RPBE predicts that interfacial diffusion of Ta along the Ti-terminated Rh(111)–TiN(111) coincidence boundary (commensurate 16:13 interface supercell, rotated 13.9°, TiN strained -0.4%/-0.4%) (remark: the same calculation in r2SCAN missed its lab check; an idealized interface; metastable, as the host can rebuild around the defect) has a migration barrier of the pair of substitutional Ta and a vacancy on Rh sites (along [-101]) of 1.83 eV and a migration barrier of the pair of substitutional Ta and a vacancy on Rh sites (along [1-21]) of 1.83 eV.